ωB97M-V/SMD//B3LYP-D4 predicts that the second intermediate in the aqueous oxidation of the Ga-P bond of Ga(OH)2(H2O)-PH2 (a cluster model of GaP) by H2O2 with H3O⁺ (3 further explicit waters, etchant at 1 mol/L, its parts already together, multistep oxidation; at this point: with the bond whole and a new group other than water on the metal) has a Ga(central)–P(leaving) Wiberg index of 0.51, a charge of the central Ga in Knizia's intrinsic atomic orbital scheme of 1.16 e and a partial charge on the leaving phosphorus from intrinsic atomic orbital analysis of 0.27 e.